Calculated properties

Compound; Space group; Functional; Bulk modulus [GPa]
La6(NH2)2As5; P2_1/c; r2SCAN+D4; 38
Mo3C; P4/nmm; GGA-PBEsol; 306
titanium tungsten oxide (Ti3W2O12); C2/m; r2SCAN+U; 186
intermetallic Pd5Bi2; C2/m; r2SCAN meta-GGA; 125
aluminum rhodium fluoride (Al4RhF15); R-3c; r2SCAN meta-GGA; 51
intermetallic ZrPt; P6_3/mmc; r2SCAN meta-GGA; 149
RbY3HfZrO9; P2_1/m; GGA-PBEsol; 127
Ba3Cu2Ge2O3; I4/mmm; r2SCAN+rVV10; 84
calcium aluminum oxide (Ca4Al6O13); I-43m; r2SCAN+rVV10; 103
MgGaBr3; Pnma; r2SCAN meta-GGA; 13
copper tungsten oxide (Cu2WO4); Cmc2_1; r2SCAN meta-GGA; 95
hafnium oxide (Hf12O23); P1; r2SCAN meta-GGA; 183